Simulation summary

With PBEsol, we obtain for MoVC2 (space group P63/mmc) a calculated E_gap of 0.0 eV.
Calculations on Cs4TlF5 (space group I4) with HSE06 yield a calculated minimum vertical band gap of 5.990 eV.
With vdW-DF3-opt1, we obtain for half-Heusler MgPtSb a calculated E_gap of 0.0 eV.
Calculations on K5AuO2Se (space group P4/mmm) with PBEsol yield a Hill shear modulus of 12.38 GPa, a Young's modulus (Voigt–Reuss–Hill average) of 32.14 GPa, a c11 of 49.07 GPa, a c12 of 7.83 GPa and a c13 of 14.72 GPa.
With PBEsol, we obtain for Pt6Cd3Ag (space group Pm) a crystallographic density Dx of 16.73 g/cm3, a mean nearest-neighbor separation of 2.809 Å, an a-axis lattice constant of 4.909 Å, a lattice parameter b of 2.840 Å, a length of lattice vector c of 11.61 Å and a conventional-cell β of 97.94 °.
With PET-OMAD-S (machine-learned potential), we obtain for ScHfTi4 (space group P-6) a formation enthalpy of 0.0 eV/atom.
Calculations on lanthanum lutetium oxide (space group P-6m2) with r²SCAN yield a crystallographic density Dx of 5.998 g/cm3, a mean nearest-neighbor separation of 2.303 Å, an a-axis lattice constant of 6.103 Å, a length of lattice vector c of 3.106 Å and an average nearest-neighbor distance at the 6-coordinate Lu site of 2.272 Å.
With LDA, we obtain for Pb4ZnS3Se2 (space group I4mm) a formation enthalpy of -0.5 eV/atom.